| Formula | Symmetry | Case | Functional | Remark | net spin within the atom's Voronoi cell [electrons] |
|---|---|---|---|---|---|
| ordered Hf₀.₅Zr₀.₅O₂ | Pc | La_{Zr}-Sr_{Hf}, polar orthorhombic phase, Hf and Zr in alternate (001) planes, charge 0, spin 1/2, about C1 symmetry, nucleus: Hf with 7 O at 2.06 to 2.23 Å, 3.19 Å from the atom with the most spin | PBEsol on HSE06 geometries | the defect's images may have set the spin's place | -0.005 |